{"compound": "tin ditelluride", "space_group": "P-6m2", "method": "r2SCAN+rVV10", "remark": "doubtful", "near-Fermi-level density of states (DOS, window half-width ≈ 0.4 eV) [states/eV per atom]": 0.477}
{"compound": "intermetallic AuAg4", "space_group": "I4/m", "method": "DFT-r2SCAN", "incompressibility [GPa]": 112}
{"compound": "lead-tin yellow type I", "space_group": "I4/mmm", "method": "DFT (LDA)", "calculated band gap [eV]": 2.1}
{"compound": "C4H7BrAtNS2", "space_group": "Cc", "method": "DFT-r2SCAN", "volume per atom [Å³ per atom]": 15}